Simulation summary

crystal; space group; functional; result
tetragonal Na2CaSbH; #123; r2SCAN+rVV10; "D_calc 3.25 g/cm³; energy relative to competing phases 13 meV per atom; crystal binding energy relative to isolated atoms 2.64 eV atom⁻¹"
hexagonal Cs2InH3; #186; DFT-r2SCAN; "D_calc 3.67 g/cm³; energy relative to competing phases 14 meV per atom; crystal binding energy relative to isolated atoms 2.04 eV atom⁻¹"
CaGa2Al2; I4/mmm; DFT-PBE; "D_calc 3.84 g/cm³; energy relative to competing phases -27 meV per atom; crystal binding energy relative to isolated atoms 3.14 eV atom⁻¹; D(E_F) 0.35 per eV per atom"
rhombohedral LuBiCd2O6; #148; r2SCAN+rVV10; "D_calc 8.69 g/cm³; energy relative to competing phases 9 meV per atom; crystal binding energy relative to isolated atoms 4.56 eV atom⁻¹"